DFT results

We ran hybrid DFT (HSE06) on Na2Ga2As2O in P-6m2 and found that its calculated band gap is 1.54 eV.
When KLi2NbO4 in I-42m is calculated with hybrid DFT (HSE06), the calculated band gap is 6.54 eV.
We ran hybrid DFT (HSE06) on OsAsP in Pmn21 and found that its calculated band gap is 1.36 eV.
When La2SnSe4 in I-42d is calculated with hybrid DFT (HSE06), the calculated band gap is 1.93 eV.
When BaSiO3 in Pnma is calculated with hybrid DFT (HSE06), the calculated band gap is 5.81 eV.
When CdSnSeBr2 in Pnma is calculated with r²SCAN+rVV10, the calculated band gap is 1.79 eV.
When ZnMoN2 in P63mc is calculated with hybrid DFT (HSE06), the calculated band gap is 0.55 eV.
When sodium lithium oxide (NaLi5O3) in Amm2 (start: r²SCAN) is calculated with GW (G₀W₀@r²SCAN), the calculated band gap is 7.04 eV.